According to DFT-r2SCAN, GaZr3 [No. 221] has an E_form of -0.4 eV per atom.